DFT results

HSE06 run on O8SnZr3 (#215), Zr 3d5/2 core level finished: binding energy from the valence band top = 178.06 eV
r²SCAN run on AlCr5Se8 (#216) finished: energy of formation = -0.86 eV/atom
r²SCAN run on BiRhS (#198) (remark: signs depend on the cell's orientation) finished: second-harmonic coefficient (d14) = -192 pm/V
r²SCAN run on magnesium sulfide (MgS) (#160) (remark: signs depend on the cell's orientation) finished: Pockels coefficient (r33) = -0.92 pm/V, Pockels coefficient (r13) = 0.25 pm/V, Pockels coefficient (r51) = 0.21 pm/V, Pockels coefficient (r22) = 0.11 pm/V
r²SCAN+U run on CrOF3 (P41) finished: highest phonon frequency = 1096 cm-1, highest longitudinal phonon frequency at gamma = 1096 cm-1, mean phonon frequency = 363 cm-1, Debye temperature of the mean phonon frequency = 697 K, widest phonon gap = 335 cm-1, zero point energy = 67.5 meV/atom
r²SCAN run on Ge2OSc4 (#139) finished: rms displacement along one axis at 298 K (Sc) = 0.090 Å, rms displacement along one axis at 298 K (Ge) = 0.081 Å, rms displacement along one axis at 298 K (O) = 0.111 Å
r²SCAN+SOC run on SiAsTe3 (R-3), electrons (remark: The undoped crystal's own electrons and holes change the coefficient by 10 μV/K or more up to 10¹⁹ per cm³ at 900 K, and the second set's often at heavier doping and lower temperature too. Those values hang on the gap, and on giving electrons and holes the same relaxation time. r2SCAN usually makes a gap too narrow. HSE06 gives these bands a gap of 0.89 eV) finished: Seebeck coefficient at 900 K (doping 1e+18 per cm³) = -218 μV/K, Seebeck coefficient at 900 K (doping 1e+19 per cm³) = -408 μV/K, Seebeck coefficient at 900 K (doping 1e+20 per cm³) = -248 μV/K, Seebeck coefficient at 900 K (doping 1e+21 per cm³) = -98 μV/K
r²SCAN run on Ba2Cu2O10PtSrY2 (#12), temp. 600 K finished: frequency below which heat is carried (50%) = 55 cm-1, frequency below which heat is carried (90%) = 308 cm-1
r²SCAN run on O4SnZr (#15) finished: mean longitudinal polar phonon = 70 meV
r²SCAN run on Ag3LaP2S8 (#15) finished: isochoric specific heat at 298 K = 0.395 J/(g K)
r²SCAN+U and HSE06 run on FeMg2O6Te (#1) (remark: signs depend on the cell's orientation) finished: piezoelectric strain coefficient (d31) = -1.0 pC/N, piezoelectric strain coefficient (d32) = 0.3 pC/N, piezoelectric strain coefficient (d33) = 0.2 pC/N, piezoelectric strain coefficient (d34) = -1.8 pC/N, piezoelectric strain coefficient (d35) = -1.4 pC/N, piezoelectric strain coefficient (d36) = 1.4 pC/N
r²SCAN run on MgO3Sn2 (#62) finished: strongest Raman line = 84 cm-1, strongest Raman line percent of area = 14, strongest Raman line efficiency = 940 ×10⁻⁹ per cm per sr, total Raman efficiency = 6700 ×10⁻⁹ per cm per sr, mean electronic permittivity = 6.43
r²SCAN+SOC run on N2ScY (#166) (remark: The undoped crystal's own electrons and holes change the coefficient by 10 μV/K or more up to 10¹⁹ per cm³ at 600 K and up to 10¹⁹ at 900 K, and the second set's often at heavier doping and lower temperature too. Those values, of which some even have their sign reversed, hang on the gap, and on giving electrons and holes the same relaxation time. r2SCAN usually makes a gap too narrow. HSE06 gives these bands a gap of 0.94 eV) finished: undoped conductivity over relaxation time (a, 300 K) = 0.00099 ×10¹⁸ per Ω m s, undoped conductivity over relaxation time (a, 600 K) = 0.16 ×10¹⁸ per Ω m s, undoped conductivity over relaxation time (a, 900 K) = 1.1 ×10¹⁸ per Ω m s, undoped conductivity over relaxation time (c, 300 K) = 0.0011 ×10¹⁸ per Ω m s, undoped conductivity over relaxation time (c, 600 K) = 0.16 ×10¹⁸ per Ω m s, undoped conductivity over relaxation time (c, 900 K) = 1.1 ×10¹⁸ per Ω m s
r²SCAN run on AgBaFSe (#129), F 1s core level, reference: LiF, in space group 225 finished: binding energy shift = 2.50 eV, initial state part of the shift = 4.11 eV, screening part of the shift = -1.61 eV
r²SCAN and HSE06 run on F8HfPd2 (#12) finished: electronic permittivity = 2.77, ionic permittivity = 3.79, refractive index = 1.66, birefringence = 0.148, reflectance below the gap = 0.062, electronic polarisability = 13.6 Å³ per formula unit
HSE06+SOC run on Li2Nb4O11 (#12), electrons in the conduction band finished: Seebeck coefficient at 900 K (doping 1e+18 per cm³) = -694 μV/K, Seebeck coefficient at 900 K (doping 1e+19 per cm³) = -496 μV/K, Seebeck coefficient at 900 K (doping 1e+20 per cm³) = -297 μV/K, Seebeck coefficient at 900 K (doping 1e+21 per cm³) = -100 μV/K